Simulation summary

Compound; Space group; Case; experiment; Method; Remark; Result
orthorhombic Ti2YSrO6; #31; -; -; r2SCAN; -; heat of formation -3.48 eV per atom
orthorhombic caesium perrhenate (CsReO4); #36; -; CsReO4 (orthorhombic H0_4, Pnma): density 4.99 g/cm³; PBE0; -; "calculated smallest direct gap 7.08 eV; ρ_calc 4.62 g/cc; energy relative to the most stable decomposition products 8 meV/atom"
orthorhombic AuPt2O6; #58; -; -; r2SCAN; -; "calculated smallest direct gap 0.18 eV; bandgap calculated with spin–orbit coupling (SOC) 0.00 eV"
monoclinic Zr4Mg3N7; #12; -; -; r²SCAN+rVV10; -; "ρ_calc 5.57 g/cc; energy relative to the most stable decomposition products 10 meV/atom; cohesive energy 6.22 eV per atom; N(EF) 0.15 per eV per atom"
monoclinic molybdic anhydride (MoO3); #13; -; -; r2SCAN; -; "G 41 GPa; E 87 GPa"
hexagonal WTiMgBa3O9; #186; -; -; r²SCAN with the gap of HSE06, with independent particles; -; n_max at 450 nm 2.15
orthorhombic Nb5SiSb2; #63; -; -; Meep, on r²SCAN+rVV10; -; "dense-line contrast of the mask 93.8 %; two-pitch best-focus delta of the mask 6.7 nm"
rhombohedral ZnMg2TeO6; #146; temperature: 300; -; Boltzmann equation in PET-MAD, on a structure that the potential relaxed and DFT didn't; -; "coherence fraction κC/κL at 300 K (MLIP, BTE) 5.09 %; 4ph share of the total scattering rate of heat-carrying phonons at 300 K (phonon BTE with an ML potential) 7.8 %; mean free path above which phonons carry half of the heat at 300 K (Boltzmann transport, machine-learned potential) 39.1 nm; lattice thermal conductivity κa at 300 K (Boltzmann transport, ML potential) 6.07 W/m·K; lattice thermal conductivity κb at 300 K from BTE calculations with an ML potential 6.07 W/m·K; c-axis phonon thermal conductivity κph at T = 300 K (Boltzmann transport equation, MLFF) 7.05 W/m·K"
orthorhombic HfAuCsS3; #63; -; -; HSEsol; -; cell volume per atom 24.3 Å3/atom
tetragonal Zn2HgAg2; #107; -; -; G0W0 from r²SCAN; -; "hot-electron lifetime at 2 eV (G0W0) 19.9 fs; mean free path for inelastic scattering of 2 eV electrons at the G0W0 level 22.1 nm; mean free path for inelastic scattering of 5 eV electrons at the G0W0 level 4.7 nm; G0W0 hole lifetime at 2 eV 15.1 fs; inelastic scattering length of holes at 2 eV in the G0W0 approximation 15.7 nm"
orthorhombic Ni2TcNb5B6; #38; -; -; PBEsol; -; "electrical resistivity due to phonon scattering at 300 K along the least resistive direction 23.71 μΩ·cm; electrical resistivity anisotropy ratio (max/min) 1.79; phonon contribution to the electrical resistivity at 77 K (Ziman formula) 3.06 μΩ·cm; phonon-limited TCR at 300 K 0.425 % per K; electron momentum relaxation time at 300 K (Drude model) 15.2 fs; plasma frequency (PBEsol) 3.20 eV"
Zr4BeB7; P6/mmm; (0001) surface; -; r2SCAN; -; surface energy σ 3.59 J/m²
rocksalt magnesium selenide; #225; -; -; r²SCAN+rVV10; -; max. principal κL (300 K, BTE, r2SCAN) 12.15 W/m·K
rhombohedral Fe2KSbO6; #148; temperature: 300; -; Boltzmann equation in r²SCAN+U; without scattering by spins; "average lattice thermal conductivity at 300 K from the Boltzmann transport equation with r2SCAN+U 5.56 W/m·K; lattice thermal conductivity along the least conductive direction at 300 K (r2SCAN+U) 1.39 W/m·K; κ_lat anisotropy (most conductive over least conductive direction) at T = 300 K calculated with r2SCAN+U 5.5"
tetragonal MnZnS2; #115; -; -; Slack's formula on r²SCAN's elastic constants; -; κ_lat at 300 K from Slack's equation 3.9 W/m·K
hexagonal Zr5Sc4; #187; -; -; r2SCAN; -; "ρ_calc 5.04 g/cc; energy relative to the most stable decomposition products 34 meV/atom; cohesive energy 4.93 eV per atom; N(EF) 0.92 per eV per atom"